compound  case  theory  remark  result
dissociation of adsorbed MoF3 into adsorbed MoF2 and F on Mo(110)  -  non-spin-polarized r2SCAN+rVV10//rev-vdW-DF2 in VASP  the same calculation in rev-vdW-DF2 missed its lab check; these minima needn't be the lowest  intrinsic forward barrier from the minimum immediately before the transition state 0.026 eV; reverse E_a from the product-side minimum next to the TS 0.847 eV
AlCl3 adsorbed on the clean RuO2(110) surface  coverage 0.85 per nm², intact  r2SCAN+rVV10  this method missed its lab check; the slab's magnetism is unchecked; the slab's magnetism is probably much exaggerated  adsorption energy relative to ½ Al2Cl6 -2.48 eV
aqueous [Mn(OH)4(H2O)2]⁻  octahedral, quintet  B3LYP-D4/C-PCM with no outer waters  a structure keeps a stray imaginary mode  r(Mn-OH) 1.912 Å; Mn–OH2 bond length 2.511 Å
excess Cu atom in non-crystalline Nb2O5  mean over cells' lowest sites  r2SCAN+rVV10 on r2SCAN geometries  not checked against measurements; a learned potential made the glass  trap level E_t − E_v (2+/+) 2.02 eV